Computed values

YPd5Sn2 [Immm, No. 71] was studied in r2SCAN, where its Bader volume averaged over Y sites equals 14.5 Å³, its Bader volume averaged over Pd sites equals 19.5 Å³ and its Bader volume averaged over Sn sites equals 19.6 Å³.

Within r2SCAN, YMgGa3 [Cmcm, No. 63] is found to have a Bader volume averaged over Y sites of 16.9 Å³, a Bader volume averaged over Mg sites of 7.4 Å³ and a Bader volume averaged over Ga sites of 26.1 Å³.

Within r²SCAN+rVV10, Sc2In3NpSe6 [C2/m, No. 12] is found to have a Bader volume averaged over Sc sites of 11.1 Å³, a Bader volume averaged over In sites of 27.7 Å³, a Bader volume averaged over Np sites of 21.6 Å³ and a Bader volume averaged over Se sites of 31.8 Å³.

Within r2SCAN, natisite-type Na2TiGeO5 is found to have a Bader volume averaged over Na sites of 8.2 Å³, a Bader volume averaged over Ti sites of 7.8 Å³, a Bader volume averaged over Ge sites of 7.8 Å³ and a Bader volume averaged over O sites of 16.3 Å³.

NiSbTe [Pmn21] was studied in r2SCAN, where its Bader volume averaged over Ni sites equals 13.5 Å³, its Bader volume averaged over Sb sites equals 24.9 Å³ and its Bader volume averaged over Te sites equals 27.6 Å³.

BiFeSe [Pbca, No. 61] was studied in r2SCAN, where its Bader volume averaged over Fe sites equals 13.4 Å³, its Bader volume averaged over Bi sites equals 28.3 Å³ and its Bader volume averaged over Se sites equals 25.8 Å³.

Y4AuS2 [Cmcm, No. 63] was studied in r2SCAN, where its Bader volume averaged over Y sites equals 17.9 Å³, its Bader volume averaged over Au sites equals 41.5 Å³ and its Bader volume averaged over S sites equals 27.3 Å³.

Within r²SCAN+rVV10, C5H3BrN2S [P21/c] is found to have a Bader volume averaged over C sites of 9.3 Å³, a Bader volume averaged over H sites of 4.6 Å³, a Bader volume averaged over N sites of 15.9 Å³, a Bader volume averaged over S sites of 25.7 Å³ and a Bader volume averaged over Br sites of 33.1 Å³.

Within r2SCAN, Ca2Ni9Ga [Cmmm, No. 65] is found to have a Bader volume averaged over Ca sites of 12.3 Å³, a Bader volume averaged over Ni sites of 13.8 Å³ and a Bader volume averaged over Ga sites of 14.9 Å³.

Cs2RbUCl6 [Pmmn, No. 59] was studied in r²SCAN+U, where its Bader volume averaged over Cs sites equals 40.8 Å³, its Bader volume averaged over Rb sites equals 27.8 Å³, its Bader volume averaged over U sites equals 21.5 Å³ and its Bader volume averaged over Cl sites equals 36.8 Å³.

Within r2SCAN, ScTi2Zn2 [C2/m, No. 12] is found to have a Bader volume averaged over Sc sites of 12.1 Å³, a Bader volume averaged over Ti sites of 15.7 Å³ and a Bader volume averaged over Zn sites of 20.5 Å³.

Within r²SCAN+rVV10, zirconium(IV) selenide [P-6m2, No. 187] is found to have a Bader volume averaged over Zr sites of 13.6 Å³ and a Bader volume averaged over Se sites of 32.0 Å³.

Within r²SCAN+rVV10, C6H14Cl2N2O2Pt [Pc] is found to have a Bader volume averaged over N sites of 10.3 Å³, a Bader volume averaged over H sites of 5.7 Å³, a Bader volume averaged over Pt sites of 21.3 Å³, a Bader volume averaged over C sites of 9.1 Å³, a Bader volume averaged over O sites of 15.9 Å³ and a Bader volume averaged over Cl sites of 29.5 Å³.

Within r2SCAN, AcAu3Si [I4mm, No. 107] is found to have a Bader volume averaged over Ac sites of 24.1 Å³, a Bader volume averaged over Au sites of 24.0 Å³ and a Bader volume averaged over Si sites of 13.5 Å³.

Within r2SCAN, Sc3FeGe3 [C2/m, No. 12] is found to have a Bader volume averaged over Sc sites of 12.0 Å³, a Bader volume averaged over Fe sites of 15.4 Å³ and a Bader volume averaged over Ge sites of 24.8 Å³.

Co2IO6 [P2/m, No. 10] was studied in r²SCAN+U, where its Bader volume averaged over Co sites equals 8.5 Å³, its Bader volume averaged over I sites equals 8.6 Å³ and its Bader volume averaged over O sites equals 12.9 Å³.

ErCuS2 [Pnma, No. 62] was studied in r2SCAN, where its Bader volume averaged over Er sites equals 14.7 Å³, its Bader volume averaged over Cu sites equals 13.3 Å³ and its Bader volume averaged over S sites equals 26.4 Å³.

Within r²SCAN+rVV10, Cd2TeS [P-4m2] is found to have a Bader volume averaged over Cd sites of 22.4 Å³, a Bader volume averaged over Te sites of 42.5 Å³ and a Bader volume averaged over S sites of 30.8 Å³.

Within r²SCAN+U+rVV10, CsBaMn2I8 [P-3, No. 147] is found to have a Bader volume averaged over Cs sites of 44.8 Å³, a Bader volume averaged over Ba sites of 30.1 Å³, a Bader volume averaged over Mn sites of 16.0 Å³ and a Bader volume averaged over I sites of 53.9 Å³.

Na5IrO6 [C2/m] was studied in r2SCAN, where its Bader volume averaged over Na sites equals 7.9 Å³, its Bader volume averaged over Ir sites equals 10.3 Å³ and its Bader volume averaged over O sites equals 15.3 Å³.

Within r2SCAN, RhPt9In2 [P4/mmm, No. 123] is found to have a Bader volume averaged over Rh sites of 13.5 Å³, a Bader volume averaged over Pt sites of 16.7 Å³ and a Bader volume averaged over In sites of 12.7 Å³.

Mg3Rh4B2 [P2/m, No. 10] was studied in r2SCAN, where its Bader volume averaged over Mg sites equals 5.5 Å³, its Bader volume averaged over Rh sites equals 21.6 Å³ and its Bader volume averaged over B sites equals 7.0 Å³.

Mn7ZnN2 [P4/mmm] was studied in r2SCAN, where its Bader volume averaged over Mn sites equals 12.2 Å³, its Bader volume averaged over Zn sites equals 17.3 Å³ and its Bader volume averaged over N sites equals 9.4 Å³.

Within r2SCAN, Cs2NaMn(CN)6 [P21/c, No. 14] is found to have a Bader volume averaged over Cs sites of 40.0 Å³, a Bader volume averaged over Na sites of 8.6 Å³, a Bader volume averaged over Mn sites of 7.9 Å³, a Bader volume averaged over C sites of 11.7 Å³ and a Bader volume averaged over N sites of 23.8 Å³.

Within r2SCAN, La2AgAuSn2 [P3m1] is found to have a Bader volume averaged over La sites of 23.4 Å³, a Bader volume averaged over Ag sites of 24.8 Å³, a Bader volume averaged over Au sites of 28.7 Å³ and a Bader volume averaged over Sn sites of 29.6 Å³.

Within r2SCAN, Sr6Sn2Ge [P-62m, No. 189] is found to have a Bader volume averaged over Sr sites of 24.3 Å³, a Bader volume averaged over Sn sites of 64.2 Å³ and a Bader volume averaged over Ge sites of 57.8 Å³.

Within r²SCAN+rVV10, C8H9CuN5O3S [P-1, No. 2] is found to have a Bader volume averaged over Cu sites of 11.0 Å³, a Bader volume averaged over C sites of 9.3 Å³, a Bader volume averaged over O sites of 15.6 Å³, a Bader volume averaged over N sites of 11.5 Å³, a Bader volume averaged over H sites of 5.9 Å³ and a Bader volume averaged over S sites of 25.0 Å³.

BaMgZn2Ge2 [P-3m1] was studied in r2SCAN, where its Bader volume averaged over Ba sites equals 27.9 Å³, its Bader volume averaged over Mg sites equals 6.5 Å³, its Bader volume averaged over Zn sites equals 19.5 Å³ and its Bader volume averaged over Ge sites equals 29.1 Å³.

Within r2SCAN, Co5RhAl6 [Cmmm, No. 65] is found to have a Bader volume averaged over Co sites of 17.6 Å³, a Bader volume averaged over Rh sites of 22.8 Å³ and a Bader volume averaged over Al sites of 5.1 Å³.

V3Ir2Pt [Imma] was studied in r2SCAN, where its Bader volume averaged over V sites equals 9.3 Å³, its Bader volume averaged over Ir sites equals 18.3 Å³ and its Bader volume averaged over Pt sites equals 18.4 Å³.

CaAu5Ge2 [Immm, No. 71] was studied in r2SCAN, where its Bader volume averaged over Ca sites equals 14.8 Å³, its Bader volume averaged over Au sites equals 22.4 Å³ and its Bader volume averaged over Ge sites equals 16.5 Å³.

Cs2AgBr7 [I4/mmm, No. 139] was studied in r²SCAN+rVV10, where its Bader volume averaged over Cs sites equals 40.6 Å³, its Bader volume averaged over Ag sites equals 17.2 Å³ and its Bader volume averaged over Br sites equals 35.0 Å³.